Computed values

- RuMoVTi (F-43m, No. 216): MACE-MPA-0 (machine-learned potential) bulk modulus B 235 GPa
- CuAuBa2 (Amm2, No. 38): DFT (r2SCAN) theoretical density 6.689 g/cm³, avg. NN distance rNN 3.038 Å, cell parameter a 4.669 Å, b 4.609 Å, c-axis lattice parameter 12.35 Å, average Ba-site bond length (7 nearest neighbors) 3.448 Å
- NbSi (P2_13, No. 198): SevenNet-l3i5 (machine-learned potential) volume per atom 16.3 Å³/atom
- Co2FeAl (Fm-3m), -1.5% uniaxial strain along [111]: EAM (force field) volume per atom 12.1 Å³/atom
- MgBa2O3 (P-3m1, No. 164): SG4 hole conductivity effective mass (directional harmonic mean) 1.017 mₑ
- L12 Ir3V: BEEF-vdW (remark: without LO-TO splitting) highest-frequency Γ mode without LO–TO splitting 176 cm⁻¹
- MnTe (manganese monotelluride) (P6_3/mmc, No. 194): PBEsol+SOC (remark: not the ground state) total magnetic moment per atom 1.82 μB/atom
- Au3PS4 (Pmn2_1, No. 31): hybrid DFT (HSE06) wavenumber of the lowest-lying optical phonon at the Brillouin zone centre (negative if imaginary) -52.34 cm⁻¹
- Ba3P2O2Se6 (P-3m1, No. 164), -1.5% (0001) biaxial strain: DFT-PBEsol theoretical VBM–CBM gap 0.76 eV
- SiO2 (C2), +1.5% uniaxial strain along [100], other dimensions held: EV93 orientationally averaged electronic relative permittivity εr,∞ 2.003, polarization-averaged long-wavelength refractive index 1.415; vs observed: unstrained SiO2 (amorphous): electronic permittivity = 2.13 (293 K, square of refractive index); unstrained SiO2 (quartz, P3121): refractive index = 1.553 (at 589.3 nm, 293 K)
- Al4P2BiSb (P-4m2, No. 115): hybrid DFT (HSE06) theoretical minimum direct energy gap 0.964 eV
- NiNbGe (P6_3mc, No. 186): DFT-PBEsol ρ(300 K) 56.4 μΩ·cm